Relaxed structures from a DFT study of these cases:
- an O vacancy with added 2 F near the interface of amorphous HfO2 on amorphous InGaZnO4
- an O vacancy near the interface of amorphous HfO2 on amorphous InGaZnO4

They can include metastable forms and reference structures, such as a clean host or a free molecule. Learned potentials proposed many of the starting structures, and made any amorphous part.

A periodic cell (F2Ga20Hf40In20O159Zn20), relaxed in r2SCAN:
261
Lattice="11 0 0 0 11 0 0 0 26.3517" pbc="T T T"
O 7.896 1.024 0.069
O 6.071 8.403 0.102
In 1.737 9.324 0.251
O 5.175 0.108 0.5
O 4.386 5.726 0.466
Ga 0.88 4.362 0.723
O 3.447 8.28 0.716
In 9.533 2.204 0.878
O 10.395 5.627 0.941
Zn 5.245 2.046 1.011
O 0.209 7.989 1.125
Zn 6.984 7.505 1.6
O 7.625 9.778 1.56
O 7.191 5.434 1.68
In 4.849 9.584 1.849
In 1.887 1.062 1.917
In 9.703 9.595 1.862
O 0.748 10.318 1.854
O 0.751 2.861 1.987
O 1.851 5.38 2.001
Zn 7.28 0.614 2.063
O 3.665 2.17 2.21
In 3.634 6.622 2.248
Ga 8.99 5.529 2.27
O 8.793 7.472 2.312
O 6.637 2.441 2.36
Ga 0.637 6.778 2.469
O 9.268 0.876 2.637
O 9.226 3.681 2.657
O 5.374 7.761 2.796
Zn 2.949 3.789 2.903
Zn 6.183 4.23 2.875
O 3.201 10.457 2.854
O 1.964 7.838 3.147
O 5.85 10.885 3.403
O 4.51 4.892 3.472
Ga 1.603 9.631 3.583
Zn 4.229 0.953 3.724
O 10.46 5.951 3.67
Zn 8.138 2.471 3.847
In 0.106 3.865 3.795
O 10.338 9.322 3.93
O 1.227 0.648 4.1
O 7.672 6.011 4.527
In 9.133 7.632 4.522
In 10.192 0.412 4.59
O 1.996 4.015 4.595
In 5.8 7.213 4.769
Ga 6.843 10.404 4.843
O 3.679 6.837 4.94
O 6.77 3.289 5.033
O 7.303 8.679 4.999
O 8.168 0.707 5.226
O 10.197 2.659 5.2
O 3.736 1.756 5.398
O 2.057 9.452 5.444
In 3.654 4.821 5.555
Ga 7.267 4.83 5.882
In 2.019 0.65 6.093
Zn 5.426 2.187 6.062
Ga 2.996 8.024 6.119
O 5.97 0.11 6.326
O 5.642 5.622 6.319
O 9.919 7.549 6.479
O 10.96 10.77 6.49
O 4.756 8.486 6.706
Zn 0.396 8.825 6.766
Ga 10.628 3.081 6.944
Ga 7.727 1.001 7.083
O 0.071 4.793 7.429
O 8.338 4.915 7.385
O 1.826 7.448 7.399
Ga 4.873 10.159 7.466
O 0.995 1.953 7.607
O 3.278 4.509 7.577
Ga 9.758 6.124 7.58
O 6.451 2.271 7.7
Zn 5.55 6.98 7.728
O 3.139 10.744 7.706
O 9.183 2.19 7.759
Zn 1.741 5.628 8.089
O 8.449 10.614 8.061
In 10.394 0.411 8.425
O 7.193 7.28 8.68
O 0.593 9.556 8.827
In 7.788 3.487 8.911
O 5.74 10.423 9.042
Zn 2.002 2.304 9.176
In 7.55 9.204 9.248
Ga 4.19 4.548 9.259
O 4.495 6.458 9.25
O 10.242 6.699 9.322
Ga 2.373 10.02 9.255
Zn 5.484 1.404 9.439
O 3.919 2.695 9.564
O 6.084 4.492 10.007
O 3.629 8.924 10.012
O 2.393 5.4 10.111
Ga 10.886 8.357 10.059
O 2.141 0.494 10.278
O 7.166 1.97 10.255
O 10.104 0.942 10.388
In 6.313 6.608 10.549
Ga 3.139 7.152 10.53
O 9.005 3.985 10.578
O 9.263 9.057 10.592
Ga 9.607 5.71 10.763
O 1.317 2.785 10.953
O 1.379 7.901 11.051
O 6.476 8.769 11.079
Ga 4.918 9.85 11.108
O 5.039 0.68 11.301
In 8.324 0.667 11.329
Zn 0.643 0.601 11.554
In 3.377 1.859 11.578
Ga 1.679 4.44 11.646
O 8.165 6.452 11.613
Zn 6.77 3.354 11.683
O 10.97 5.249 11.903
O 4.527 6.757 11.869
O 3.449 3.926 12.193
In 9.872 3.241 12.439
In 8.553 8.454 12.532
O 0.281 9.927 12.539
O 7.935 2.181 12.846
O 4.248 9.427 12.798
Ga 4.441 5.251 12.88
Ga 1.057 8.305 12.944
O 7.979 10.497 12.96
O 6.184 4.553 13.126
O 10.723 1.514 13.162
O 2.594 1 13.297
O 1.993 6.675 13.41
O 10.365 7.507 13.377
Zn 5.524 8.277 13.524
O 1.062 3.892 13.583
Zn 7.748 5.795 13.717
O 7.216 7.617 13.856
O 9.312 4.592 13.99
Zn 10.3 10.666 13.956
Hf 0.169 5.737 14.12
Zn 3.282 10.34 14.149
Hf 1.364 2.083 14.438
Hf 7.381 0.929 14.534
O 4.247 5.498 14.72
O 1.882 8.851 14.72
O 5.603 2.187 14.844
Hf 5.645 4.157 15.312
Hf 2.985 7.131 15.263
O 8.936 10.829 15.321
O 4.729 8.214 15.363
O 0.645 0.282 15.491
O 8.329 2.311 15.699
O 1.567 5.704 15.742
O 6.082 10.811 15.675
O 2.771 2.579 15.826
O 7.24 5.234 15.821
O 10.982 2.735 15.89
O 10.106 5.965 15.917
O 3.344 10.784 16.048
Hf 9.191 4.163 16.2
Hf 4.522 1.341 16.441
Hf 9.933 1.086 16.543
Hf 1.372 9.713 16.703
O 7.608 8.043 16.845
Hf 5.891 9.063 16.772
O 5.113 3.71 17.102
O 2.483 7.829 17.135
O 10.873 8.227 17.092
Hf 0.534 6.31 17.416
Hf 1.691 3.25 17.481
O 10.802 4.247 17.63
Hf 7.038 6.242 17.839
O 10.529 10.57 17.769
O 5.26 7.318 17.899
O 5.829 1.309 17.985
O 8.349 4.579 17.971
Hf 9.15 8.781 18.111
O 9.329 1.927 18.281
O 3.408 2.181 18.287
O 1.96 5.068 18.366
O 2.305 10.2 18.359
O 7.977 10.368 18.465
O 5.161 9.809 18.55
O 0.973 1.884 18.687
Hf 3.635 8.426 19.044
Hf 5.236 2.974 19.067
O 8.244 7.176 19.131
F 6.062 5.016 19.19
O 10.621 6.097 19.34
Hf 9.804 3.713 19.351
Hf 9.807 0.384 19.633
Hf 6.407 0.168 19.736
Hf 2.583 0.77 19.682
O 1.757 7.732 19.724
O 10.083 9.071 19.91
O 6.967 2.328 20.017
F 3.568 5.388 20.012
O 4.6 1.218 20.335
Hf 1.484 5.746 20.347
O 8.61 4.69 20.626
O 3.042 9.893 20.626
O 0.651 0.17 20.666
O 0.452 4.032 20.704
O 9.822 2.114 20.751
O 4.368 7.673 20.765
O 8.214 0.084 20.851
O 5.021 3.706 21.031
Hf 9.288 6.609 20.953
Hf 0.87 9.093 21.048
O 2.392 2.151 21.296
O 6.039 9.963 21.478
Hf 7.171 3.559 21.633
O 0.177 7.061 21.729
Hf 0.482 2.231 21.835
Hf 4.525 5.754 21.812
O 7.955 7.857 21.806
O 2.439 5.899 22.141
O 6.511 5.419 22.175
Hf 4.213 9.231 22.28
Hf 4.169 2.258 22.361
Hf 7.966 9.784 22.375
O 2.116 8.692 22.636
O 10.124 9.566 22.572
O 4.044 0.226 22.863
O 6.146 2.3 22.941
O 9.012 5.793 22.914
O 8.526 3.083 23.163
O 5.044 7.42 23.181
O 4.093 4.274 23.254
O 0.692 0.812 23.451
O 0.347 3.365 23.502
Hf 1.478 7 23.523
Hf 7.272 6.774 23.567
O 8.569 0.192 23.97
O 7.321 8.782 24.105
O 3.278 2.107 24.326
Hf 9.672 4.398 24.292
Hf 10.436 10.441 24.363
O 6.143 0.272 24.601
Hf 7.364 1.961 24.56
O 0.063 6.021 24.644
O 3.944 9.284 24.576
O 2.921 6.368 24.758
Hf 4.14 0.242 24.92
O 5.89 5.822 24.869
O 0.604 8.642 24.908
Hf 1.212 2.079 25.011
Hf 4.024 4.347 25.241
O 8.444 6.33 25.325
Hf 4.566 7.417 25.358
O 8.294 3.542 25.64
O 5.586 3.074 25.747
Hf 7.284 10.014 25.811
O 10.793 0.847 25.905
O 10.768 3.391 25.912
Hf 10.122 7.271 25.9
O 9.308 9.278 25.91
O 2.284 3.685 26.044
O 2.378 0.396 26.14
Zn 6.931 4.848 26.207

A periodic cell (F2Ga20Hf40In20O159Zn20, charge +1, net moment 1 μB), relaxed in r2SCAN:
261
Lattice="11 0 0 0 11 0 0 0 26.3517" pbc="T T T"
O 7.898 0.991 0.095
O 6.103 8.402 0.099
In 1.745 9.328 0.231
O 5.189 0.121 0.501
O 4.397 5.74 0.47
Ga 0.887 4.376 0.729
O 3.455 8.287 0.717
In 9.541 2.224 0.884
O 10.396 5.638 0.942
Zn 5.226 2.072 1.003
O 0.213 8.002 1.118
Zn 6.969 7.465 1.593
O 7.612 9.809 1.574
O 7.191 5.414 1.699
In 4.844 9.586 1.832
In 9.728 9.616 1.843
In 1.894 1.073 1.922
O 0.778 10.32 1.855
Zn 7.261 0.632 2.012
O 0.759 2.871 1.995
O 1.853 5.394 2.005
O 3.675 2.177 2.211
O 6.689 2.441 2.308
Ga 8.998 5.536 2.268
In 3.645 6.62 2.262
O 8.778 7.497 2.266
Ga 0.646 6.796 2.464
O 9.254 0.857 2.618
O 9.239 3.686 2.663
O 5.385 7.777 2.791
Zn 2.949 3.795 2.902
O 3.233 10.466 2.872
Zn 6.22 4.211 2.951
O 1.974 7.851 3.141
O 5.898 10.942 3.354
O 4.519 4.877 3.464
Ga 1.63 9.64 3.584
Zn 4.239 0.963 3.727
O 10.447 5.978 3.653
In 0.113 3.885 3.804
Zn 8.195 2.468 3.882
O 10.327 9.327 3.909
O 1.235 0.648 4.097
O 7.675 6.037 4.516
In 9.136 7.649 4.522
In 10.206 0.4 4.594
O 1.998 4.03 4.591
In 5.803 7.245 4.778
Ga 6.864 10.434 4.819
O 3.685 6.839 4.911
O 6.758 3.329 4.966
O 7.311 8.708 4.965
O 8.181 0.736 5.214
O 10.189 2.661 5.188
O 3.735 1.77 5.387
O 2.071 9.457 5.439
In 3.663 4.828 5.551
Ga 7.271 4.849 5.87
In 2.027 0.649 6.102
Zn 5.424 2.202 6.053
Ga 3.002 8.02 6.103
O 5.962 0.127 6.28
O 5.647 5.635 6.305
O 9.924 7.552 6.474
O 10.971 10.764 6.486
O 4.772 8.485 6.673
Zn 0.409 8.818 6.779
Ga 10.626 3.075 6.943
Ga 7.734 1.004 7.085
O 0.077 4.79 7.401
O 8.345 4.907 7.365
O 1.837 7.432 7.379
Ga 4.887 10.163 7.437
O 0.997 1.95 7.605
O 3.289 4.49 7.565
Ga 9.765 6.12 7.571
O 6.463 2.288 7.665
Zn 5.554 6.982 7.727
O 3.152 10.736 7.706
O 9.187 2.187 7.762
O 8.462 10.6 8.024
Zn 1.748 5.611 8.079
In 10.4 0.4 8.427
O 7.196 7.275 8.675
O 0.616 9.549 8.818
In 7.78 3.493 8.907
O 5.767 10.439 8.994
Zn 1.998 2.299 9.183
O 4.481 6.462 9.225
In 7.553 9.206 9.23
Ga 4.192 4.544 9.254
O 10.251 6.682 9.313
Ga 2.396 10.023 9.268
Zn 5.463 1.381 9.443
O 3.921 2.686 9.571
O 6.08 4.502 9.992
Ga 10.896 8.344 10.041
O 2.391 5.382 10.091
O 3.639 8.934 10.059
O 7.137 1.974 10.242
O 2.127 0.493 10.283
O 10.088 0.931 10.386
Ga 3.136 7.14 10.518
O 8.999 3.978 10.576
In 6.302 6.62 10.552
O 9.275 9.049 10.566
Ga 9.61 5.703 10.761
O 1.313 2.776 10.961
O 1.381 7.891 11.042
O 6.494 8.772 11.061
Ga 4.929 9.81 11.18
O 5.016 0.647 11.3
In 8.3 0.677 11.322
Zn 0.625 0.587 11.556
In 3.367 1.856 11.592
Ga 1.681 4.435 11.638
O 8.166 6.447 11.606
Zn 6.758 3.371 11.674
O 4.51 6.752 11.832
O 10.975 5.238 11.901
O 3.442 3.93 12.204
In 9.864 3.237 12.441
In 8.569 8.453 12.501
O 0.272 9.915 12.549
O 7.911 2.184 12.838
Ga 4.426 5.277 12.878
Ga 1.058 8.291 12.939
O 4.337 9.44 12.905
O 7.937 10.489 12.938
O 6.171 4.563 13.119
O 10.7 1.5 13.163
O 2.579 0.996 13.311
O 2.012 6.679 13.408
O 10.372 7.493 13.373
O 1.05 3.875 13.598
Zn 7.748 5.782 13.705
Zn 5.616 8.393 13.759
O 7.267 7.613 13.852
O 9.311 4.588 13.989
Zn 10.269 10.651 13.956
Hf 0.191 5.733 14.122
Zn 3.272 10.355 14.185
Hf 1.33 2.068 14.448
Hf 7.327 0.92 14.511
O 4.262 5.523 14.721
O 1.901 8.856 14.723
O 5.553 2.176 14.818
Hf 5.628 4.144 15.299
Hf 3.027 7.164 15.279
O 8.873 10.818 15.298
O 0.579 0.262 15.51
O 4.775 8.235 15.506
O 8.28 2.303 15.693
O 1.588 5.735 15.738
O 6.025 10.812 15.674
O 7.232 5.193 15.821
O 2.719 2.571 15.851
O 10.937 2.718 15.898
O 10.121 5.936 15.92
O 3.256 10.816 16.084
Hf 9.178 4.154 16.187
Hf 4.493 1.337 16.439
Hf 9.855 1.083 16.523
Hf 1.358 9.702 16.696
O 7.668 7.91 16.794
Hf 6.036 9.146 16.958
O 5.068 3.675 17.082
O 10.867 8.208 17.087
O 2.492 7.823 17.157
Hf 0.541 6.291 17.406
Hf 1.649 3.195 17.514
O 10.785 4.219 17.652
Hf 7.057 6.226 17.835
O 10.363 10.543 17.752
O 5.82 1.325 17.979
O 8.345 4.558 17.975
O 5.335 7.395 18.009
Hf 9.127 8.739 18.092
O 7.581 10.079 18.241
O 9.282 1.88 18.302
O 3.37 2.161 18.313
O 1.954 5.02 18.371
O 2.167 10.184 18.409
O 4.985 9.899 18.577
O 0.904 1.808 18.723
Hf 3.636 8.406 19.049
Hf 5.214 2.974 19.062
F 6.041 4.983 19.161
O 8.259 7.154 19.15
Hf 9.765 3.672 19.349
O 10.635 6.112 19.345
Hf 9.985 0.391 19.643
Hf 6.387 0.168 19.699
Hf 2.6 0.737 19.709
O 1.773 7.706 19.746
O 10.124 9.117 19.874
O 6.951 2.324 20.03
F 3.58 5.428 19.992
Hf 1.485 5.723 20.335
O 4.598 1.223 20.351
O 8.604 4.676 20.631
O 3.045 9.873 20.641
O 8.26 10.976 20.646
O 0.715 0.176 20.749
O 0.426 4.029 20.7
O 9.827 2.092 20.789
O 4.385 7.681 20.793
O 5.01 3.72 21.032
Hf 9.296 6.585 20.952
Hf 0.899 9.067 21.046
O 2.399 2.179 21.289
O 6.058 9.999 21.48
Hf 7.152 3.57 21.63
O 0.175 7.075 21.741
Hf 4.523 5.766 21.806
O 7.977 7.865 21.792
Hf 0.495 2.258 21.853
O 2.433 5.877 22.138
O 6.511 5.441 22.162
Hf 4.228 9.234 22.287
Hf 7.994 9.796 22.31
Hf 4.162 2.269 22.36
O 10.128 9.602 22.558
O 2.136 8.678 22.651
O 4.034 0.233 22.867
O 6.141 2.307 22.945
O 9.012 5.797 22.92
O 8.506 3.108 23.177
O 5.058 7.431 23.2
O 4.102 4.282 23.259
O 0.695 0.829 23.475
O 0.346 3.385 23.518
Hf 1.479 6.988 23.515
Hf 7.274 6.784 23.56
O 8.56 0.217 23.954
O 7.351 8.802 24.07
O 3.276 2.122 24.331
Hf 9.667 4.408 24.305
Hf 10.434 10.459 24.356
O 6.139 0.282 24.598
Hf 7.351 1.974 24.551
O 3.953 9.293 24.594
O 0.062 6.031 24.654
O 2.93 6.364 24.756
Hf 4.134 0.255 24.916
O 5.9 5.822 24.873
O 0.589 8.658 24.902
Hf 1.212 2.091 25.028
Hf 4.024 4.355 25.237
O 8.442 6.322 25.33
Hf 4.566 7.413 25.36
O 5.595 3.079 25.741
O 8.302 3.518 25.669
Hf 7.277 10.007 25.766
O 10.783 0.858 25.92
O 10.774 3.408 25.923
Hf 10.116 7.279 25.902
O 9.298 9.296 25.927
O 2.38 0.409 26.145
O 2.293 3.693 26.058
Zn 6.928 4.837 26.215

A periodic cell (F2Ga20Hf40In20O159Zn20, charge +2), relaxed in r2SCAN:
261
Lattice="11 0 0 0 11 0 0 0 26.3517" pbc="T T T"
O 7.876 1.003 0.115
O 6.076 8.405 0.119
In 1.734 9.315 0.249
O 5.176 0.123 0.499
O 4.395 5.731 0.466
Ga 0.883 4.367 0.724
O 3.449 8.277 0.717
In 9.539 2.216 0.889
O 10.387 5.622 0.937
Zn 5.229 2.069 1.006
O 0.204 7.985 1.126
Zn 6.978 7.501 1.612
O 7.604 9.792 1.588
O 7.184 5.421 1.694
In 4.84 9.583 1.838
In 1.885 1.068 1.916
In 9.716 9.602 1.856
O 0.764 10.313 1.86
Zn 7.26 0.623 2.043
O 0.746 2.866 1.991
O 1.855 5.388 1.998
O 3.665 2.176 2.205
O 6.661 2.435 2.344
Ga 8.994 5.524 2.269
In 3.642 6.62 2.268
O 8.78 7.477 2.285
Ga 0.646 6.785 2.474
O 9.248 0.855 2.631
O 9.224 3.676 2.663
O 5.378 7.771 2.801
Zn 2.947 3.791 2.906
Zn 6.213 4.22 2.939
O 3.221 10.466 2.863
O 1.973 7.846 3.143
O 5.88 10.923 3.376
O 4.517 4.876 3.473
Ga 1.623 9.638 3.586
Zn 4.231 0.965 3.722
O 10.448 5.961 3.656
In 0.106 3.87 3.802
Zn 8.184 2.467 3.896
O 10.319 9.313 3.919
O 1.224 0.645 4.097
O 7.662 6.015 4.519
In 9.125 7.633 4.529
In 10.193 0.391 4.595
O 1.993 4.024 4.593
In 5.793 7.227 4.784
Ga 6.845 10.414 4.84
O 3.676 6.834 4.925
O 6.757 3.303 5.012
O 7.298 8.688 4.982
O 8.166 0.716 5.226
O 10.173 2.658 5.189
O 3.733 1.764 5.391
O 2.066 9.456 5.441
In 3.649 4.822 5.564
Ga 7.261 4.841 5.884
In 2.019 0.648 6.094
Zn 5.419 2.187 6.063
Ga 2.991 8.018 6.111
O 5.964 0.103 6.323
O 5.635 5.626 6.321
O 9.908 7.545 6.481
O 10.958 10.757 6.487
O 4.755 8.475 6.706
Zn 0.392 8.813 6.774
Ga 10.613 3.077 6.939
Ga 7.724 0.991 7.089
O 0.063 4.787 7.424
O 8.334 4.903 7.381
O 1.821 7.44 7.388
Ga 4.869 10.149 7.467
O 0.984 1.948 7.596
O 3.278 4.517 7.586
Ga 9.752 6.119 7.584
O 6.434 2.258 7.707
Zn 5.539 6.97 7.743
O 3.142 10.748 7.707
O 9.169 2.184 7.754
Zn 1.729 5.625 8.092
O 8.443 10.604 8.059
In 10.391 0.404 8.421
O 7.196 7.263 8.677
O 0.586 9.548 8.822
In 7.789 3.484 8.914
O 5.735 10.418 9.054
Zn 1.99 2.301 9.165
In 7.57 9.182 9.246
Ga 2.36 10.02 9.248
Ga 4.181 4.545 9.272
O 4.505 6.454 9.282
O 10.24 6.692 9.325
Zn 5.486 1.423 9.425
O 3.916 2.684 9.553
O 6.083 4.478 10.012
O 3.62 8.919 9.995
O 2.39 5.409 10.112
Ga 10.887 8.35 10.062
O 2.131 0.491 10.276
O 7.162 1.954 10.253
O 10.107 0.952 10.378
Ga 3.135 7.155 10.539
O 8.982 3.983 10.591
In 6.325 6.591 10.553
O 9.265 9.058 10.594
Ga 9.603 5.707 10.767
O 1.332 2.791 10.945
Ga 4.937 9.856 11.021
O 1.38 7.906 11.058
O 6.472 8.754 11.073
O 5.028 0.691 11.263
In 8.338 0.662 11.331
Zn 0.636 0.59 11.552
In 3.356 1.87 11.572
Ga 1.678 4.447 11.649
O 8.17 6.459 11.622
Zn 6.783 3.362 11.686
O 10.963 5.24 11.905
O 4.535 6.797 11.91
O 3.464 3.944 12.163
In 9.868 3.241 12.447
In 8.571 8.458 12.544
O 0.263 9.922 12.537
O 7.935 2.179 12.841
O 4.312 9.524 12.769
Ga 4.444 5.255 12.887
Ga 1.049 8.305 12.948
O 7.975 10.494 12.958
O 6.191 4.564 13.127
O 10.73 1.513 13.154
O 2.603 1.003 13.295
O 1.992 6.67 13.408
O 10.364 7.503 13.386
Zn 5.517 8.262 13.428
O 1.076 3.893 13.579
Zn 7.75 5.805 13.727
O 7.205 7.629 13.854
O 9.31 4.591 13.996
Zn 10.306 10.669 13.964
Hf 0.165 5.731 14.124
Zn 3.278 10.341 14.141
Hf 1.366 2.085 14.437
Hf 7.385 0.928 14.532
O 4.238 5.476 14.727
O 1.897 8.856 14.7
O 5.604 2.183 14.835
Hf 5.653 4.15 15.308
Hf 2.984 7.117 15.252
O 4.742 8.2 15.273
O 8.938 10.829 15.324
O 0.651 0.28 15.49
O 8.329 2.311 15.7
O 1.562 5.704 15.744
O 6.083 10.816 15.675
O 2.774 2.569 15.829
O 7.242 5.242 15.823
O 10.985 2.735 15.888
O 10.1 5.966 15.919
O 3.358 10.766 16.046
Hf 9.188 4.159 16.202
Hf 4.523 1.337 16.432
Hf 9.938 1.085 16.546
Hf 5.875 9.051 16.721
Hf 1.381 9.714 16.698
O 7.6 8.062 16.847
O 5.129 3.693 17.099
O 2.504 7.848 17.119
O 10.879 8.231 17.094
Hf 0.523 6.307 17.413
Hf 1.693 3.255 17.479
O 10.8 4.246 17.63
Hf 7.044 6.24 17.832
O 5.237 7.321 17.849
O 10.54 10.574 17.779
O 5.814 1.29 17.993
O 8.347 4.586 17.975
Hf 9.156 8.792 18.108
O 9.338 1.937 18.282
O 3.409 2.187 18.292
O 1.957 5.077 18.362
O 2.318 10.204 18.357
O 5.188 9.788 18.537
O 8.009 10.396 18.488
O 0.979 1.893 18.694
Hf 3.626 8.433 19.029
Hf 5.236 2.975 19.064
O 8.242 7.182 19.124
F 6.049 5.034 19.182
O 10.618 6.089 19.345
Hf 9.806 3.721 19.354
Hf 9.793 0.391 19.636
Hf 6.409 0.161 19.739
Hf 2.577 0.777 19.68
O 1.754 7.732 19.715
O 10.078 9.053 19.921
O 6.969 2.325 20.008
F 3.561 5.354 20.013
O 4.599 1.214 20.34
Hf 1.485 5.742 20.344
O 8.607 4.7 20.631
O 3.04 9.888 20.622
O 0.644 0.17 20.667
O 0.454 4.031 20.71
O 9.811 2.122 20.758
O 4.366 7.663 20.752
O 8.206 0.091 20.874
Hf 9.29 6.621 20.943
O 5.037 3.7 21.031
Hf 0.873 9.092 21.037
O 2.389 2.148 21.302
O 6.031 9.956 21.481
Hf 7.18 3.55 21.628
O 0.177 7.066 21.732
Hf 0.477 2.229 21.833
Hf 4.526 5.746 21.797
O 7.945 7.855 21.813
O 2.445 5.909 22.139
O 6.51 5.405 22.189
Hf 4.167 2.253 22.35
Hf 4.207 9.221 22.268
Hf 7.964 9.784 22.382
O 2.109 8.695 22.639
O 10.098 9.575 22.59
O 4.039 0.219 22.861
O 6.146 2.297 22.948
O 9.015 5.794 22.914
O 8.517 3.084 23.18
O 4.083 4.268 23.241
O 5.041 7.405 23.181
O 0.681 0.808 23.463
O 0.341 3.361 23.506
Hf 1.471 7 23.514
Hf 7.271 6.768 23.555
O 8.545 0.183 24.018
O 7.306 8.775 24.113
O 3.28 2.109 24.329
Hf 9.673 4.393 24.3
Hf 10.436 10.44 24.374
O 6.127 0.279 24.613
Hf 7.347 1.972 24.565
O 0.056 6.025 24.646
O 3.941 9.278 24.578
O 2.919 6.359 24.764
Hf 4.119 0.24 24.914
O 5.873 5.816 24.874
O 0.588 8.645 24.915
Hf 1.203 2.082 25.014
Hf 4.01 4.343 25.219
O 8.428 6.309 25.326
Hf 4.554 7.419 25.354
O 5.595 3.088 25.746
O 8.295 3.524 25.664
Hf 7.279 10.007 25.793
O 10.778 0.855 25.921
O 10.77 3.398 25.915
Hf 10.111 7.261 25.908
O 9.293 9.274 25.943
O 2.286 3.682 26.048
O 2.369 0.391 26.139
Zn 6.922 4.845 26.215
